formula  symmetry  functional  remark  ΔH_f [eV atom⁻¹]  experimental value
TlRbO₂  R3m, #160  DFT (PBEsol)  -  -1.05  -
ZnCu₃  P6̄m2, #187  DFT (r2SCAN)  -  -0.02  ZnCu3 (phase not stated): formation enthalpy = -30.1 kJ/mol, or -0.0781 eV/atom (298 K)
HfRuTiSi2  I-4m2  RPA@r2SCAN  doubtful: it includes the strain energy of another functional's geometry  -0.59  -
BiLiH₆  P312, #149  RPA@r2SCAN  -  0.55  -